DFT results

Task: estimate the DFT-HSE06 result for the (100) surface of Zr2TiGa2 in P4/mbm (10.5 Å film).
Answer: work function Φ 3.79 eV

Task: estimate the DFT-PBEsol result for the (010) surface of gold copper fluoride (AuCuF₆) in P2₁/c, No. 14 (8.3 Å slab).
Answer: work function Φ 8.48 eV

Q: What does DFT-HSE06 give for a neutral missing Te atom (VTe) (next to 3 Hf) in a sheet of hafnium titanium telluride (Hf₂TiTe₆) (27 atoms/cell)?
A: The work function Φ is 4.55 eV.

Task: estimate the vdW-DF-C09 result for the (110) surface of half-Heusler HfPtPb in F-43m (11.3 Å film).
Answer: work function Φ 4.10 eV

Task: estimate the vdW-DF result for the (101) surface of Sc4HfPd5 in P4/mmm (12.8 Å film).
Answer: work function Φ 3.24 eV

Task: estimate the DFT-HSE06 result for a (100)-oriented film of titanium rhodium silicide (TiRhSi) (~12 Å thick, outermost Ti replaced by Ta).
Answer: work function Φ 3.68 eV

Q: What does DFT (LDA) give for the (101) surface of nickel thallium selenide (Ni₂TlSe₂) in I4/mmm, No. 139 (11.0 Å slab)?
A: The work function Φ is 4.91 eV.

Q: What does HISS give for the (001) surface of nickel silicide (Ni₃Si₄) in C2/m, No. 12 (4.5 Å slab)?
A: The work function Φ is 4.53 eV.

Task: estimate the r²SCAN+D3(BJ)+SOC result for the (001) surface of Au-In-Bi compound Au₃In₂Bi₂ in C2/m, No. 12 (17.2 Å slab).
Answer: work function Φ 3.99 eV

Q: What does DFT-r2SCAN give for the (010) surface of Y-Zn-Sn compound Y₂ZnSn in P2₁/m, No. 11 (6.3 Å slab)?
A: The work function Φ is 3.47 eV.

Task: estimate the r²SCAN+SOC result for the (110) surface of yttrium aluminum silicide (YAlSi) in I4₁md, No. 109 (4.3 Å slab).
Answer: work function Φ 3.79 eV

Task: estimate the DFT-HSE06 result for a (100)-oriented film of strontium iridium silicide (SrIr₂Si₂) (roughly 8 angstroms thick, using the ordered phase's crystallographic axes, outermost iridium atoms replaced by ruthenium).
Answer: work function Φ 3.58 eV

Q: What does DFT (LDA) give for the (10-11) surface of hexagonal ZrO (5.2 Å slab)?
A: The work function Φ is 3.51 eV.

Task: estimate the DFT-HSE06 result for the (010) surface of lead tin selenide (PbSn₅Se₆) in C2/m, No. 12 (6.3 Å slab).
Answer: work function Φ 4.44 eV

Task: estimate the DFT-HSE06 result for the (010) surface of Bi₃SbTe₆ in P2₁/m, No. 11 (6.5 Å slab) (remark: doubtful: the run may have ended in a false, metastable or unconverged electronic or spin state).
Answer: work function Φ 4.16 eV

Q: What does DFT-HSE06 give for the (10-10) surface of Zr-V-Pt compound Zr₂V₃Pt in P6₃/mmc, No. 194 (13.2 Å slab)?
A: The work function Φ is 3.51 eV.

Task: estimate the DFT-PBEsol result for the (100) surface of Zr-Zn-In compound Zr₄ZnIn in C2/m, No. 12 (14.6 Å slab).
Answer: work function Φ 3.60 eV

Q: What does DFT-r2SCAN give for the (110) surface of La-Rh-Au compound La₂Rh₂Au in Cmmm, No. 65 (7.6 Å slab)?
A: The work function Φ is 2.57 eV.

Q: What does DFT-HSE06 give for the (001) surface of V4Al5 in I4/mmm (7.1 Å film)?
A: The work function Φ is 4.33 eV.

Q: What does DFT-HSE06 give for the (001) surface of CuIn2Sb2 in P21/c (11.2 Å film)?
A: The work function Φ is 3.86 eV.

Task: estimate the LDA+U+SOC result for the (10-10) surface of Dy-Ag-Sn compound DyAgSn in P6₃mc, No. 186 (4.1 Å slab).
Answer: work function Φ 4.40 eV

Task: estimate the DFT-HSE06 result for the (010) surface of Ca-Zn compound Ca₃Zn₄ in Immm, No. 71 (6.6 Å slab).
Answer: work function Φ 3.10 eV

Task: estimate the DFT (LDA) result for a (110)-oriented film of Au-Al compound Au₂Al (approximately 10 Å thick).
Answer: work function Φ 4.79 eV

Q: What does SCAN+rVV10 give for the (11-20) surface of hafnium cobalt copper germanide (Hf₂CoCuGe₂) in P3m1, No. 156 (8.1 Å slab)?
A: The work function Φ is 4.37 eV.